r2SCAN+rVV10 run on C15H13N3O4 in P21 finished: nitrogen 2p occupation number per atom = 2.9, nitrogen 2p band centre (filled states only, valence band top at zero) = -5.96 eV
DFT (r2SCAN) run on Cr5Ga in Cmmm finished: solar absorptivity of the opaque material = 46 %, visible light transmittance of a 10 nm film = 23 %, spectral width of the hyperbolic regime = 0.00 eV, avg. Im ε_inter for λ from 800 to 2500 nm = 29
DFT (r2SCAN) run on Ag2Cu3F8 in C2/m finished: bulk/shear modulus ratio = 5.42, longitudinal wave speed c_L = 3.16 km/s, S-wave velocity V_S = 1.22 km/s, v_m = 1.38 km/s, T_Debye = 172 K, κ_ph,min = 0.54 W/(m·K)
DFT (r2SCAN) run on YCu2Ge2 in P4/nmm finished: ħω_p = 4.90 eV, Fermi velocity v_F (rms) = 6.71 ×10⁵ m/s, ρ_0 × λ = 14.7 ×10⁻¹⁶ Ω m², ω_p,min = 4.45 eV, maximum plasma frequency = 5.11 eV, ρλ product along the best axis = 13.8 ×10⁻¹⁶ Ω m²